Simulation summary

α-cristobalite SiO2(101) with 4.9 F per nm², etch step F2(g) → 2 F (near the surface, with no covalent bond to it), with none of the surface's bonds parted, where F isn't free, but shares its unpaired electron with O, 2.0 Å away (the first reaction of F2 near the Si-O back bond of (*O)SiF3; once the site has reacted with 2 HF), 1.63 nm² cell by transition-state theory on r2SCAN+rVV10 (remark: this method missed its lab check on barriers; a spin crossing wasn't calculated; another bond may react more easily; its electronic state is in doubt) → log10 of the rate in s⁻¹ at which a free site reacts over the barrier with the gas at 1 Torr, 25 °C -10.7, log10 of the rate in s⁻¹ at which a free site reacts over the barrier with the gas at 1 Torr, 250 °C -4.8, log10 of the rate in s⁻¹ at which a free site reacts over the barrier with the gas at 1 Torr, 600 °C -1.5, log10 of the unimolecular rate constant in s⁻¹ at 25 °C, adsorbed state to transition state -3.8, log10 of the unimolecular rate constant in s⁻¹ at 250 °C, adsorbed state to transition state 3.1
Si(100)-(2×1), with one Cl on each dimer atom, etch step Cl2(g) → Cl (held as an anion, near the surface but with no covalent bond to it) + Cl (on the site's own Si and its neighbour Si), with the surface's Si-Si parted (the first reaction of Cl2 near the Si-Si back bond of (*Si)2(*SiCl)SiCl), 1.18 nm² cell by transition-state theory on r2SCAN+rVV10 (remark: this method missed its lab check on barriers; another bond may react more easily) → log10 of the rate in s⁻¹ at which a free site reacts over the barrier with the gas at 1 Torr, 25 °C -6.1, log10 of the rate in s⁻¹ at which a free site reacts over the barrier with the gas at 1 Torr, 250 °C -2.4, log10 of the rate in s⁻¹ at which a free site reacts over the barrier with the gas at 1 Torr, 600 °C -0.4, log10 of the unimolecular rate constant in s⁻¹ at 25 °C, adsorbed state to transition state 0.8, log10 of the unimolecular rate constant in s⁻¹ at 250 °C, adsorbed state to transition state 5.4
Si0.5Ge0.5(100)-(2×1), with one H on each dimer atom, reaction Si-H* + SiH2Cl2 → Si-SiH2Cl* + HCl (ligand exchange on a hydrogen-ended surface), 1.22 nm² cell by transition-state theory on RPBE//r2SCAN+rVV10 (remark: not checked against measurements; one random arrangement of the alloy) → decadic logarithm of the rate per available site in 1/s, from the gas phase over the barrier, at 1 Torr and 100 °C -29.2, decadic logarithm of the rate per available site in 1/s, from the gas phase over the barrier, at 1 Torr and 200 °C -22.6, decadic logarithm of the rate per available site in 1/s, from the gas phase over the barrier, at 1 Torr and 300 °C -18.3, decadic logarithm of the rate per available site in 1/s, from the gas phase over the barrier, at 1 Torr and 400 °C -15.2